{"compound": "boundary diffusion of interstitial B along the [1-10]-axis Σ3 (112) symmetric tilt grain boundary in CsCl-type RuAl", "method": "DFT (PBEsol)", "remark": "not checked against measurements", "segregation energy referenced to the identical defect in bulk RuAl (negative values favor segregation) [eV]": -1.36}